the gas-phase reaction Hf(N(CH3)2)3Cp + SiH3NHSiH3 → Hf(N(SiH3)2)(N(CH3)2)3 + CpH (second reactant: a molecular model of an imide bridge; surface modeled: silicon nitride) was studied in ωB97X-D3(BJ), where its entropy of activation at 298 K and 1 bar (singlet pathway, from separated reactants) equals -219.4 J/(mol K) and its ZPE(TS) − ΣZPE(isolated reactants) for the singlet path equals -4.9 kJ mol⁻¹.